Calculated properties

Formula  Symmetry  System  Method  Remark  Result  lab value
Nb2ReTe6 (niobium rhenium telluride)  C2/m  -  r2SCAN+D3(BJ)  -  volume 26.4 Å³/atom  -
MgTl2CdF6 (magnesium thallium cadmium fluoride)  P4/mmm  -  GAM  -  elastic constant C33 91.36 GPa; elastic constant C44 21.73 GPa; Poisson's ratio (Hill average) 0.316; longitudinal speed of sound in a polycrystal 3.736 km/s; transverse speed of sound in a polycrystal 1.937 km/s; elastic Debye temperature 253.2 K  -
Li2CaAg2As2  R-3m  +1.5% uniaxial strain along [0001], other dimensions held  r2SCAN  -  density of states within about 0.2 eV of the Fermi level 0.076 states/eV per atom; energy relative to the unstrained cell 0.948 meV/atom; uniaxial stress, positive in tension 1.184 GPa  -
ScV2B6 (scandium vanadium boride)  P63/mmc  -  HSE06  -  density of states within about 0.4 eV of the Fermi level 0.215 states/eV per atom  -
AgInGa5 intermetallic  P4/mmm  -1.2% biaxial strain in the (110) plane  PBEsol  -  volume 19.5 Å³/atom  -
CaCuZn2Se4 (calcium copper zinc selenide)  I-42m  +2.4% uniaxial strain along [110]  PBEsol  doubtful: the average over energy may be far from the value at the Fermi level itself, and can even change the other way  density of states within about 0.2 eV of the Fermi level 0.934 states/eV per atom  -
Cd3SbI3  Pm-3m  -  r2SCAN  -  bulk modulus 39 GPa  -
LiCaLuF6  P3  -  HSE06  -  calculated smallest direct gap 10.31 eV  -
TaNb7 intermetallic  Immm  on the lattice of TaMo7  HSE06  -  calculated band gap 0.00 eV  -
Li2BaCrO4  I-42m  -  SevenNet-l3i5 (machine-learned potential)  -  lowest optical phonon at the zone centre (negative if imaginary) 118.8 cm⁻¹  -
TlGaSSe  P63mc  +1.2% uniaxial strain along [11-20]  SCAN0  -  calculated smallest direct gap 1.671 eV  -
Fe  Fm-3m  -  PBEsol  -  lattice constant a 3.410 Å; density 9.354 g/cm³; mean distance to the nearest neighbour 2.411 Å; shortest distance from Fe to its first shell of neighbours 2.411 Å; longest distance from Fe to its first shell of neighbours 2.411 Å  a = 3.59 Å (fcc, metastable fcc phase); Fe (α, Im-3m): density = 7.87 g/cm³